r2SCAN gives tetragonal Nb₄MoBe₂Si in No. 140 an atomic volume of 15 Å3/atom. r²SCAN+rVV10 gives rhombohedral In₂SbTe in No. 166 an atomic volume of 29 Å3/atom. r2SCAN gives CaRhIn2 in Cmcm an atomic volume of 22 Å3/atom. r²SCAN+rVV10 predicts that tetragonal Ag₂ZnGeTe₄ in No. 121 has an atomic volume of 30 Å3/atom.